Calculated properties

Task: estimate the DFT (LDA) result for Hf₂CoAl₈ [P4/mmm].
Answer: N(E) within ~0.4 eV of EF 0.373 states/eV per atom

Task: estimate the hybrid DFT (HSE06) result for a neutral Mg monovacancy (11-fold site) in Mg₈Au₃Bi₂ [Cmmm] (periodic cell with 26 atoms).
Answer: N(E) within ~0.4 eV of EF 0.274 states/eV per atom

Task: estimate the DFT (PBEsol) result for a neutral Ba-on-Mg antisite defect in Ba₃Mg₂Zn [P4/mmm] (periodic cell with 24 atoms).
Answer: N(E) within ~0.4 eV of EF 0.953 states/eV per atom

Task: estimate the DFT (PBEsol) result for Si substituting for Al in Ti2Fe2RhPtAl2 [P-4m2] (1 in 8).
Answer: N(E) within ~0.4 eV of EF 0.531 states/eV per atom, spin polarization ratio near the Fermi energy 45.98 %, M_tot per cell 4.95 Bohr magnetons and maximum site-projected spin moment 0.911 Bohr magnetons

Task: estimate the hybrid DFT (HSE06) result for Hf₈C₄N [R3̄m].
Answer: N(E) within ~0.4 eV of EF 0.268 states/eV per atom

Task: estimate the DFT (r2SCAN) result for Ti₃FeCoZn [I4/mmm] (remark: doubtful).
Answer: N(E) within ~0.4 eV of EF 0.604 states/eV per atom, spin polarization ratio near the Fermi energy 33.18 % and maximum site-projected spin moment 1.622 Bohr magnetons

Task: estimate the hybrid DFT (HSE06) result for a neutral Ag-on-Zr antisite (site 2 of 5) in Zr12AgAl3 [P4/mmm] (32-atom cell).
Answer: N(E) within ~0.4 eV of EF 0.717 states/eV per atom

Q: What does AM05 give for an As dopant on a P site (next to 3 Ir and 6 Mg) in MgIrP [P6̄2m] (x_As = 16.7%)?
A: The N(E) within ~0.4 eV of EF is 0.279 states/eV per atom.

Task: estimate the MVS result for a neutral Al monovacancy in D019 titanium trialuminide (periodic cell with 48 atoms).
Answer: N(E) within ~0.4 eV of EF 0.478 states/eV per atom

Task: estimate the hybrid DFT (HSE06) result for a neutral Pd-on-Ta antisite defect in Ta₂PdC [R3̄m] (periodic cell with 28 atoms).
Answer: N(E) within ~0.4 eV of EF 0.403 states/eV per atom

Q: What does BEEF-vdW give for Y₃Ni₈Ag [Cm]?
A: The N(E) within ~0.4 eV of EF is 0.845 states/eV per atom.

Task: estimate the HSE03 result for a neutral Cu monovacancy (next to 9 Cu, 2 La and 1 Ni) in LaNiCu₁₁ [P1̄] (periodic cell with 26 atoms).
Answer: N(E) within ~0.4 eV of EF 0.303 states/eV per atom

Task: estimate the optB88-vdW result for La₂SbBr₂ [P3̄m1].
Answer: N(E) within ~0.4 eV of EF 0.445 states/eV per atom

Task: estimate the DFT (LDA) result for a P dopant on a Se site (site 1 of 2) in NbWS₃Se [P3m1] (x_P = 12.5%) (remark: doubtful: the cells may differ in a second way, such as a distortion that only some of them made, so their differences needn't come from the stated change).
Answer: N(E) within ~0.4 eV of EF 0.472 states/eV per atom

Q: What does hybrid DFT (HSE06) give for Ca substituting for Sc in Sc2C [P-3m1] (1 in 18)?
A: The N(E) within ~0.4 eV of EF is 0.527 states/eV per atom.

Q: What does HSEsol give for a neutral Ru monovacancy in CaRuB [P4/nmm] (periodic cell with 24 atoms)?
A: The N(E) within ~0.4 eV of EF is 0.410 states/eV per atom.